First-principles data

1. Fe₃Ni₂, (0001)-oriented film, about 8 Å thick ({111} on the underlying cubic axes), with Mo for the outermost Fe: WC (remark: doubtful) calculated E_gap 0.00 eV
2. BiSb₃Te₆, Te_Sb⁰ defect (site 1 of 3) in a sheet, 20-atom cell: HSE06 calculated maximum gap around the Fermi energy 0.348 eV, calculated energy separation between the highest filled and lowest empty states 0.000 eV
3. ZrBr₃ in P6₃/mcm, hexagonal, Nb_Zr defect, 1 in 6: SCAN (remark: doubtful: the average over energy may be far from the value at the Fermi level itself, and can even change the other way) DOS near EF (about ±0.4 eV) 0.339 states/eV per atom
4. Zr₂NbMoC₄ in C2/m, monoclinic, Zr_Nb⁰ defect, 32-atom cell: PBE DOS near EF (about ±0.4 eV) 0.360 states/eV per atom
5. Pb2SnSe3 in P-3m1, neutral Pb vacancy, 24-atom cell, from the pure elements: r2SCAN ΔEf 1.39 eV
6. AgSbBr₄ in P2/m, monoclinic, freestanding sheet, 2 layers: PBE0@PBE calculated smallest direct gap 3.422 eV
7. ZrSiTe in P4/nmm, tetragonal, Si_Te⁰ defect, 24-atom cell, from the pure elements: PBE (remark: doubtful: it includes the strain energy of another functional's geometry) ΔEf 1.07 eV
8. Ge₃N₄ in I4̄3d, cubic, Fᵢ⁰ defect, 28-atom cell: PW91 total magnetization of the cell 1 μ_B, maximum site-projected spin moment 0.108 μ_B
9. cinnabar-type HgSe(101̄0) surface in P3₁21, trigonal, 9.8 Å film: HSE06@PBE electron affinity χ 4.43 eV
10. BiSc₃Se₂Te₃S, Va_Sc⁰ defect (next to 3 Se and 3 Te) in a sheet, 20-atom cell: PBE thickness t measured between outermost atomic centres 7.089 Å
11. TiSn2S6 in P-3m1, neutral S-on-Sn antisite, 36-atom cell, from the pure elements: PET-OMat-S+D3(BJ) (machine-learned potential) (remark: doubtful: the cells may differ in a second way, such as a distortion that only some of them made, so their differences needn't come from the stated change) ΔEf 2.61 eV
12. CoNiGeSi₃, (112̄0)-oriented film, about 8 Å thick, with Pt for the outermost Co: PBE average nearest-neighbor distance ⟨dNN⟩ 2.359 Å, thickness t measured between outermost atomic centres 6.391 Å, nearest-neighbour distance from a substitution site to the rest of the slab 2.462 Å
13. GaBN₂(112̄0) surface in P3m1, trigonal, 7.2 Å film: HSE06@PBE electron affinity χ 2.77 eV
14. HfTiO₄(110) surface in I4₁md, tetragonal, 4.7 Å film: HSE06 calculated E_gap 5.52 eV; vs experimental value: HfTiO4 (orthorhombic, Pbcn): optical gap = 3.42 eV (nanostructure, nanocrystalline sputtered film, allowed indirect transition, optical transmission)
15. TiPtSi₂(100) surface in Pmn2₁, orthorhombic, 8.0 Å film: LDA workfunction 4.52 eV
16. CdZn₃Se₄ in P4̄3m, cubic: PBEsol a 5.745 Å
17. CdCl₂ in R3̄m, rhombohedral, freestanding sheet, 2 layers: revPBE+D3(BJ) electron affinity χ 4.17 eV
18. rock-salt EuO: r2SCAN (remark: doubtful) DOS near EF (about ±0.4 eV) 0.637 states/eV per atom, electron spin polarization in an energy window around EF 81.30 %
19. B3 AlAs(110) surface, 14.2 Å film: HSE06@PBE calculated E_gap 1.52 eV; vs experimental value: bulk AlAs (F-43m): band gap = 2.16 eV (298 K)
20. Cd₂HgS₃ in P3m1, trigonal, Va_S⁰ defect (site 4 of 6), 36-atom cell: PBEsol mean outward relaxation of the nearest neighbours around the defect -0.378 Å, max. displacement of host atoms 1.136 Å
21. HfPt2S6 in P-31m: SevenNet-0+D3(BJ) (machine-learned potential) (remark: doubtful: it relaxed to a cell whose proportions differ from the given one's by over 8%) atomic volume 18.4 Å^3/atom
22. Al₂CS(112̄0) surface in R3m, rhombohedral, 10.4 Å film: PBEsol electron affinity χ 3.93 eV
23. CdSnTe₂(112̄0) surface in R3̄m, rhombohedral, 8.9 Å film: optB86b-vdW electron affinity χ 4.42 eV
24. altaite (PbTe), (001) face, 16.1 Å film: SCAN electron affinity χ 3.71 eV; vs experimental value: PbTe (cubic, Fm-3m): electron affinity = 4.6 eV (298 K)
25. Al₃InN₄ in P4̄3m, cubic, Al_In⁰ defect, 32-atom cell, from the pure elements: PBE ΔEf -3.27 eV
26. LaBO3 in Pnma, (010) surface, 7.6 Å film: PBEsol E_vac − E_VBM 6.31 eV
27. As₂Sb₂Se₃Te₃ in Cm, monoclinic, freestanding sheet, 2 layers: PBE+D3(BJ) (remark: doubtful) electron affinity χ 4.19 eV
28. AgCu in P3m1, trigonal: PET-OMat-S (machine-learned potential) bulk modulus 108 GPa
29. InGa₂As₃ in Cm, monoclinic: SevenNet-0+D3(BJ) (machine-learned potential) bulk modulus 58 GPa
30. KO3Cl phase II in R3m, (11-20) surface, 8.6 Å film: PBEsol electron affinity χ 1.19 eV
31. Al₃Ag(111) surface in Pm3̄m, cubic, 4.7 Å film: PBE+D3 (remark: doubtful: it includes the strain energy of another functional's geometry) surface formation energy 0.98 J/m^2
32. NiCu₃(110) surface in Pmmm, orthorhombic, 8.3 Å film: PBEsol (remark: doubtful: it includes the strain energy of another functional's geometry) surface formation energy 2.19 J/m^2